DFT results

| compound | symmetry | method | remark | energy per atom referenced to the Pnnm structure [meV atom⁻¹] |
|---|---|---|---|---|
| cubic InS | Fm-3m, #225 | WC | doubtful: it includes the strain energy of another functional's geometry | 79.38 |